DFT results

amorphous InGaZnO4 with 6.9 OH groups/nm², Si atom (in Cl4HOSi2; bonded to 3 Cl and Si) of the adsorbed product of the step O-Si(SiCl3)Cl2* + H2O → O-Si(SiCl3)Cl(OH)* + HCl (earlier: Si2Cl6 binds at O-H and loses Cl as HCl; SiCl3 = trichlorosilyl), coverage 0.86 × 10¹⁴ cm⁻² / r²SCAN+rVV10 (remark: one small patch, and a learned potential made the glass; the surface is metastable, as it has a lower form; the product may have lower forms) / shortest Si–Cl bond length 2.04 Å / longest Si–Cl bond 2.06 Å / length of the Si–Si bond 2.33 Å / z coordinate relative to the highest non-hydrogen atom of the slab without adsorbate 2.1 Å
amorphous SiO2 with an OH coverage of 4.1 nm⁻², etch step (*O)SiF3 + HF(g) + H2O(g) → *OH + H2O(g) + SiF4(g) (HF breaking the last Si-O back bond, with H2O as the proton's relay; once the site has reacted with 2 HF), reactant-state bonds at one Si centre: r(Si–F) = 1.56/1.57/1.57 Å, r(Si–O) = 1.60 Å, cell area = 1.45 nm² / ωB97M-V//r²SCAN+rVV10 with a CCSD(T) cluster correction (remark: not checked against measurements; one patch of a glass that a learned potential made; one site of one small amorphous model; the surface is metastable, as it has a lower form) / coadsorption energy of the two molecules before reaction (negative = bound) -1.06 eV / reaction energy at infinite separation of both reactants and products -0.18 eV / reaction energy from the separated reactants to the adsorbed products, before desorption -0.77 eV / total desorption energy of both gaseous products 0.60 eV